Simulation summary

According to DFT (r2SCAN), a dilute Ga impurity in orthorhombic BaNi2Ge2 in Pnma (remark: it replaces Ge; with a chemical potential of -0.98 eV for the replaced atom) has a heat of solution from its element of -0.71 eV. According to DFT (r2SCAN), a dilute As impurity in hexagonal Ti5Ge3 in P63/mcm (remark: it replaces Ge; with a chemical potential of -1.94 eV for the replaced atom) has a heat of solution from its element of -2.60 eV. At the DFT (r2SCAN) level, a dilute S impurity in fcc copper (remark: it replaces Cu) shows a heat of solution from its element of 0.68 eV, a heat of solution at saturation of 1.35 eV, a change of volume of 3.8 Å³ per solute atom and a strongest binding with a neighbouring vacancy of 0.40 eV. According to DFT (r2SCAN), dilute O_{B} in orthorhombic IrPdB in Fdd2 (remark: with a chemical potential of -0.81 eV for the replaced atom) has a heat of solution from its element of 1.96 eV. According to DFT (r2SCAN), a dilute Si impurity in cubic Li15Pd4 in I-43d (remark: it replaces Pd; with a chemical potential of -1.1 eV for the replaced atom) has a heat of solution from its element of -0.97 eV. At the DFT (r2SCAN) level, a dilute V impurity in cubic Mo3Pd2N in P4132 (remark: it replaces Mo; with a chemical potential of -0.08 eV for the replaced atom) shows a heat of solution from its element of -0.65 eV. At the DFT (r2SCAN) level, dilute Ti_{Zr} in rock-salt zirconium(III) nitride (remark: with a chemical potential of -2.72 eV for the replaced atom) shows a heat of solution from its element of -2.32 eV. According to DFT (r2SCAN), a dilute Mn impurity in orthorhombic CaPdIn in Pnma (remark: it replaces In; with a chemical potential of -0.78 eV for the replaced atom) has a heat of solution from its element of 0.30 eV.